{"formula": "Nd2Ti2O7", "sg": "Fd-3m", "xc": "DFT-r2SCAN", "shear modulus [GPa]": 103, "Young's modulus of elasticity [GPa]": 264}
{"formula": "HgZn3S4", "sg": "I-42m", "case": "(110) surface, against: water", "xc": "HSE06, with the vacuum from r²SCAN+rVV10", "IP (HSE06) [eV]": 6.59, "EA (HSE06) [eV]": 4.16}
{"formula": "LaErAl4", "sg": "P6/mmm, #191", "case": "H at an interstitial site (H_i)", "xc": "DFT-r2SCAN", "remark": "4f moments left out", "interstitial hydrogen binding energy [eV]": 0.40, "volume change on inserting one H atom [Å³]": 0.0, "change in the cell's net magnetic moment due to a single hydrogen interstitial [μ_B]": 0.00}
{"formula": "LaYNi3", "sg": "Cmc21, #36", "xc": "DFT-r2SCAN", "formation enthalpy [eV/atom]": -0.3}
{"formula": "TiFeRuSi", "sg": "F-43m, #216", "case": "(100) face, without spin polarization", "xc": "DFT-r2SCAN", "work function φ [eV]": 3.6}
{"formula": "HO–Si(O)(O)–O–Si–Br dimers at +0.5% strain", "xc": "r²SCAN ΔSCF with a full core hole", "oxygen 1s binding-energy shift ΔE_B [eV]": 0.60, "shift in 2p binding energy of the Si atom on the right [eV]": 1.66}
{"formula": "CuBr with 30% CuI, doped with 10^16 cm⁻³ Li, grown at 100 °C with anion share 0.7", "xc": "HSE (33% exact exchange) defect energies in mass action", "remark": "an upper limit", "compensating charge density (log10 of the value in cm⁻³)": 12}
{"formula": "MgIr5In2B2", "sg": "P4/mbm, #127", "xc": "DFT-r2SCAN", "density [g/cm³]": 14.89, "energy of cohesion [eV/atom]": 5.70, "DOS at the Fermi level [per eV per atom]": 0.126}
{"formula": "Al2O3: α-Al2O3 with 1 C, 1 Mg and 2 H added, and 2 Al removed, in charge state +2, structure 6c7ba2", "xc": "PBEsol", "net change in energy since the start [eV]": -0.34}
{"formula": "AgCdInS3", "sg": "R3m, #160", "xc": "DFT-r2SCAN", "net magnetization [Bohr magnetons per atom]": 0.0}
{"formula": "Li3LuI6", "sg": "C2/m, #12", "case": "Te on the I site (Te_I)", "xc": "the study of a defect (r²SCAN+rVV10, against HSE06's band edges)", "defect formation energy at mid-gap under the most favorable growth conditions [eV]": 0.87, "peak emission energy E_em [eV]": 2.01, "classical barrier for nonradiative carrier capture [eV]": 1.39}
{"formula": "ThBeAsN", "sg": "R-3m", "case": "(0001) surface", "xc": "HSE06, with the vacuum from r²SCAN+rVV10", "IP (HSE06) [eV]": 5.48, "HSE06 electron affinity of the most stable surface [eV]": 3.94}